Computed values

BP, (110) film, approximately 10 Å thick, with Sb on the outermost P sites by WC => electronic DOS in a window of about ±0.2 eV centered on the Fermi energy 0.188 states/eV per atom
MoP (#187) by RPBE => electronic DOS in a window of about ±0.2 eV centered on the Fermi energy 0.385 states/eV per atom, average v_F 6.239 10⁵ m/s
B₄N₂PAs (#156) by DFT (PBE) => electronic DOS in a window of about ±0.2 eV centered on the Fermi energy 0.063 states/eV per atom, Voigt–Reuss–Hill shear modulus 134.7 GPa, VRH Young's modulus 328.7 GPa, C11 342.7 GPa, C12 128.5 GPa, C13 62.21 GPa
fcc Cu, (111) surface, film thickness 16.8 Å by DFT (PBEsol) => electronic DOS in a window of about ±0.2 eV centered on the Fermi energy 0.296 states/eV per atom
CoNiGeSi (#25) by DFT (r2SCAN) => electronic DOS in a window of about ±0.2 eV centered on the Fermi energy 0.520 states/eV per atom, average v_F 3.147 10⁵ m/s
FeB-type TiSi (Pnma), (100) surface, 12.9 Å film by DFT (PBEsol) => electronic DOS in a window of about ±0.2 eV centered on the Fermi energy 0.532 states/eV per atom
L12 Fe3Pt (Pm-3m), (111) surface, 8.6 Å film by DFT (PBE) => electronic DOS in a window of about ±0.2 eV centered on the Fermi energy 1.255 states/eV per atom, spin polarization near E_F -71.50 %, largest atomic spin magnetic moment 2.856 Bohr magnetons
TiCrN₂ (#123), (110) surface, film thickness 8.4 Å by WC => electronic DOS in a window of about ±0.2 eV centered on the Fermi energy 0.411 states/eV per atom, spin polarization near E_F 23.15 %, largest atomic spin magnetic moment 2.532 Bohr magnetons
Ba₂Ag₂CS (#187), (112̄0) surface, film thickness 4.3 Å by DFT-LDA => electronic DOS in a window of about ±0.2 eV centered on the Fermi energy 0.718 states/eV per atom
NbW2S6 (Cm), sheet, 1 layer by DFT (r2SCAN) => electronic DOS in a window of about ±0.2 eV centered on the Fermi energy 0.303 states/eV per atom
R8 Ge by DFT (PBE) => electronic DOS in a window of about ±0.2 eV centered on the Fermi energy 0.131 states/eV per atom
NiZnAl4 (I422), (100) surface, 6.0 Å film by DFT (r2SCAN) => electronic DOS in a window of about ±0.2 eV centered on the Fermi energy 0.388 states/eV per atom
PtCuAl₄ (#97), (100) surface, film thickness 6.1 Å by DFT (PBE) (remark: doubtful) => electronic DOS in a window of about ±0.2 eV centered on the Fermi energy 0.519 states/eV per atom
B2 ScAg (Pm-3m), (110) surface, 12.0 Å film by DFT (PBEsol) => electronic DOS in a window of about ±0.2 eV centered on the Fermi energy 0.947 states/eV per atom
Ni₃Sn₄ (#12), (001) surface, film thickness 10.2 Å by DFT (r2SCAN) => electronic DOS in a window of about ±0.2 eV centered on the Fermi energy 0.576 states/eV per atom
FeSi-type CrSi, (001) surface, film thickness 9.2 Å by DFT (PBE) (remark: doubtful) => electronic DOS in a window of about ±0.2 eV centered on the Fermi energy 0.807 states/eV per atom, spin polarization near E_F 14.32 %, largest atomic spin magnetic moment 1.763 Bohr magnetons